Task: estimate the PBE0 result for K2VAsO5 [Pm].
Answer: band gap by PBE0 3.42 eV

Q: What does PBE0 give for CdZrF<sub>6</sub> [Fm-3m]?
A: The band gap by PBE0 is 8.97 eV.

Task: estimate the PBE0 result for Ac2BeSiO6 [Fm-3m].
Answer: band gap by PBE0 6.53 eV

Task: estimate the PBE0 result for EuBeF<sub>4</sub> [I4<sub>1</sub>/a].
Answer: band gap by PBE0 4.63 eV

Task: estimate the PBE0 result for CsMn<sub>2</sub>AsPo [I4mm].
Answer: band gap by PBE0 2.44 eV

Q: What does PBE0 give for colquiriite-type LiCaCrF<sub>6</sub>?
A: The band gap by PBE0 is 6.86 eV.

As measured, CuGaSe2 (I-42d) has a band gap of 1.67 eV (chalcopyrite).
Q: What does PBE0 give for chalcopyrite CuGaSe<sub>2</sub>?
A: The band gap by PBE0 is 2.01 eV.

Task: estimate the PBE0 result for RbClO<sub>4</sub> [P2<sub>1</sub>/m].
Answer: band gap by PBE0 8.56 eV

Task: estimate the PBE0 result for SrBe2N2 [I4/mcm].
Answer: band gap by PBE0 3.78 eV

Q: What does PBE0 give for MnB<sub>2</sub>O<sub>4</sub> [C2/c]?
A: The band gap by PBE0 is 6.66 eV.

Measurements on MnF2 (P42/mnm) find a band gap of 9.0 eV (rutile).
Task: estimate the PBE0 result for rutile MnF2 [P42/mnm].
Answer: band gap by PBE0 5.56 eV

Q: What does PBE0 give for EuB<sub>2</sub>O<sub>3</sub>F<sub>2</sub> [P321]?
A: The band gap by PBE0 is 6.02 eV.

Task: estimate the PBE0 result for AgMnF3 [I4/mcm, #140].
Answer: band gap by PBE0 3.21 eV

Task: estimate the PBE0 result for Ba2SiS4 [Pnma].
Answer: band gap by PBE0 4.79 eV

Task: estimate the PBE0 result for Cs2CaH4 [I4/mmm].
Answer: band gap by PBE0 4.79 eV

Q: What does PBE0 give for Tb<sub>2</sub>O<sub>2</sub>S [P-3m1] (remark: 4f levels left out)?
A: The band gap by PBE0 is 4.77 eV.

Q: What does PBE0 give for CuCoMnF6 [P1, #1]?
A: The band gap by PBE0 is 4.06 eV.

Task: estimate the PBE0 result for MnPF<sub>6</sub> [R-3].
Answer: band gap by PBE0 2.93 eV

Task: estimate the PBE0 result for Mg2SnO4 [P4122].
Answer: band gap by PBE0 5.47 eV

When SiO2 (phase not stated) is measured, the band gap is 9.0 eV (indirect).
Task: estimate the PBE0 result for SiO<sub>2</sub> [Cmc2<sub>1</sub>].
Answer: band gap by PBE0 8.40 eV

Q: What does PBE0 give for K<sub>3</sub>Ti<sub>2</sub>F<sub>9</sub> [C2]?
A: The band gap by PBE0 is 3.87 eV.

Task: estimate the PBE0 result for Cs2RbLiSn4 [Cmcm].
Answer: band gap by PBE0 2.03 eV

Q: What does PBE0 give for FeSiF6 [P-1, #2]?
A: The band gap by PBE0 is 5.15 eV.

Q: What does PBE0 give for Be<sub>2</sub>CoO<sub>3</sub> [Cmc2<sub>1</sub>]?
A: The band gap by PBE0 is 5.81 eV.